Computed values

[GGA-PBEsol] Co substituted for Si at the (211) twin boundary of C11b-type MoSi2, 1 solute atom per 0.85 nm² (remark: not checked against measurements; the solute relaxes over 1 Å off that site): min E_seg vs. substitutional solute in bulk MoSi2 (E_seg < 0: segregation favored) = -2.43 eV
[GGA-PBEsol] S on the Si site at the tetragonal MoSi2(110)/O-terminated α-quartz SiO2(0001) coincidence interface, 1 solute per 1.59 nm², 9:7 surface unit cell match, twist angle 19°, SiO2 strain 4.4% and 4% (remark: not checked against measurements; an idealized interface, with no sites tried inside the SiO2; the partner has distorted): min E_seg vs. substitutional solute in bulk MoSi2 (E_seg < 0: segregation favored) = -1.98 eV